Ti substituting for Ni at the Σ3 (112)[11̄0] symmetric tilt grain boundary in CsCl-type NiAl, 1.24 solute atoms per nm²
functional: r2SCAN + Landauer transport
remark: this method missed its lab check on pure metals' clean boundaries; may not be converged
Δγ_GB (specific resistance change from the clean GB): 0.343 fΩ m²
RA product: 0.634 fΩ m²
mean electron reflection probability: 39.9 %
areal Landauer conductance: 0.6292 ×10¹⁵ S/m²

H at the Σ13 (431)[-111] symmetric tilt grain boundary in fcc Cu, interstitial, 3.07 solute atoms per nm²
functional: PBEsol + Landauer transport
remark: the same calculation in r2SCAN missed its lab check on pure metals' clean boundaries; the solute changed the boundary's structure; may not be converged
Δγ_GB (specific resistance change from the clean GB): 0.065 fΩ m²
RA product: 0.206 fΩ m²
mean electron reflection probability: 19.3 %
areal Landauer conductance: 0.9348 ×10¹⁵ S/m²

bcc Mo Σ17(530)/[001] symmetric tilt GB with Cu solute atoms, substituting for Mo, 1.15 solute atoms per nm²
functional: LAK + Landauer transport
remark: the same calculation in r2SCAN missed its lab check on pure metals' clean boundaries; may not be converged
Δγ_GB (specific resistance change from the clean GB): -0.079 fΩ m²
RA product: 0.857 fΩ m²
mean electron reflection probability: 49.7 %
areal Landauer conductance: 0.5801 ×10¹⁵ S/m²

symmetric (112)[11̄0] tilt GB in CuAl₂ (θ phase) decorated with H interstitials, 1.21 solute atoms per nm²
functional: PBEsol + Landauer transport
remark: the same calculation in r2SCAN missed its lab check on pure metals' clean boundaries; may include another fault beside the boundary; a lower structure may exist; may not be converged
Δγ_GB (specific resistance change from the clean GB): 0.051 fΩ m²
RA product: 0.567 fΩ m²
mean electron reflection probability: 36.8 %
areal Landauer conductance: 0.6491 ×10¹⁵ S/m²

fcc Ir Σ5 (310)[001] symmetric tilt grain boundary with H segregant, interstitial, 1.07 solute atoms per nm²
functional: LAK + Landauer transport
remark: the same calculation in r2SCAN missed its lab check on pure metals' clean boundaries; may not be converged
Δγ_GB (specific resistance change from the clean GB): 0.008 fΩ m²
RA product: 0.827 fΩ m²
mean electron reflection probability: 62.5 %
areal Landauer conductance: 0.7551 ×10¹⁵ S/m²

interstitial C at a high-Σ asymmetric grain boundary in bcc W (Σ75, (3 4̄ 0)/(2 1̄1 10), 52.2°), site ranked 2 of 135 from the most stable by a learned potential, 0.66 solute atoms per nm²
functional: LAK + Landauer transport
remark: the same calculation in r2SCAN missed its lab check on pure metals' clean boundaries
Δγ_GB (specific resistance change from the clean GB): -0.050 fΩ m²
RA product: 1.95 fΩ m²
average electron reflection coefficient, incident from the (3 4̄ 0) grain: 58.2 %
average electron reflection coefficient, incident from the (2 1̄1 10) grain: 58.0 %
areal Landauer conductance: 0.2971 ×10¹⁵ S/m²

Mn-doped (112̄1)[11̄00] symmetric tilt grain boundary in hcp Ru, substituting for Ru, 2.39 solute atoms per nm²
functional: LDA + Landauer transport
remark: the same calculation in r2SCAN missed its lab check on pure metals' clean boundaries; the functionals differ widely on the added resistance; what a magnetic solute adds depends strongly on the functional; may not be converged
Δγ_GB (specific resistance change from the clean GB): 0.038 fΩ m²
RA product: 0.433 fΩ m²
mean electron reflection probability: 40.4 %
areal Landauer conductance: 0.9337 ×10¹⁵ S/m²

C at the asymmetric 82° grain boundary (-1 3 -2)/(-1 0 1) in C54 TiSi2, lowest arrangement found, 4.97 solute atoms per nm², with a the shortest axis and c the longest
functional: r2SCAN + Landauer transport
remark: this method missed its lab check on pure metals' clean boundaries
Δγ_GB (specific resistance change from the clean GB): 0.54 fΩ m²
RA product: 2.55 fΩ m²
average electron reflection coefficient, incident from the (1̄ 3 2̄) grain: 61.4 %
average electron reflection coefficient, incident from the (1̄ 0 1) grain: 62.4 %
areal Landauer conductance: 0.2428 ×10¹⁵ S/m²

Mg substituting for Al at the Σ5 (210)[001] symmetric tilt grain boundary in L12 Al3Sc, 0.89 solute atoms per nm²
functional: r2SCAN + Landauer transport
remark: this method missed its lab check on pure metals' clean boundaries; may not be converged
Δγ_GB (specific resistance change from the clean GB): 0.1 fΩ m²
RA product: 1.64 fΩ m²
mean electron reflection probability: 48.6 %
areal Landauer conductance: 0.2963 ×10¹⁵ S/m²

N-decorated Σ3(112)/[11̄0] STGB in fcc-Rh, interstitial, 1.41 solute atoms per nm²
functional: r2SCAN + Landauer transport
remark: this method missed its lab check on pure metals' clean boundaries; may not be converged
Δγ_GB (specific resistance change from the clean GB): -0.004 fΩ m²
RA product: 0.363 fΩ m²
mean electron reflection probability: 45.7 %
areal Landauer conductance: 1.257 ×10¹⁵ S/m²

(110)-twinned MnP-type NiSi with Si replaced by Mg at the twin boundary, 2.94 solute atoms per nm²
functional: r2SCAN + Landauer transport
remark: this method missed its lab check on pure metals' clean boundaries; may not be converged
Δγ_GB (specific resistance change from the clean GB): 0.47 fΩ m²
RA product: 1.64 fΩ m²
mean electron reflection probability: 49.8 %
areal Landauer conductance: 0.3036 ×10¹⁵ S/m²

Co substituting for Si at the Σ3 (112)[1-10] symmetric tilt grain boundary in fluorite CoSi2, 2.89 solute atoms per nm²
functional: PBEsol + Landauer transport
remark: the same calculation in r2SCAN missed its lab check on pure metals' clean boundaries; what a magnetic solute adds depends strongly on the functional; the functionals differ on the solute's moment; may not be converged; its magnetic state is unsure
Δγ_GB (specific resistance change from the clean GB): 0.46 fΩ m²
RA product: 2.07 fΩ m²
mean electron reflection probability: 62.8 %
areal Landauer conductance: 0.3040 ×10¹⁵ S/m²

Cl substituting for Ru at the Σ3 (111)[11̄0] symmetric tilt grain boundary in CsCl-type RuAl, 1.62 solute atoms per nm²
functional: LAK + Landauer transport
remark: the same calculation in r2SCAN missed its lab check on pure metals' clean boundaries; the functionals differ widely on the added resistance; may not be converged
Δγ_GB (specific resistance change from the clean GB): 0.12 fΩ m²
RA product: 1.65 fΩ m²
mean electron reflection probability: 69.5 %
areal Landauer conductance: 0.4222 ×10¹⁵ S/m²

Ti-decorated Σ3(112)/[11̄0] STGB in fcc-Al, substituting for Al, 1.28 solute atoms per nm²
functional: LAK + Landauer transport
remark: the same calculation in r2SCAN missed its lab check on pure metals' clean boundaries; the solute changed the boundary's structure; may not be converged
Δγ_GB (specific resistance change from the clean GB): 0.142 fΩ m²
RA product: 0.493 fΩ m²
mean electron reflection probability: 40.7 %
areal Landauer conductance: 0.8249 ×10¹⁵ S/m²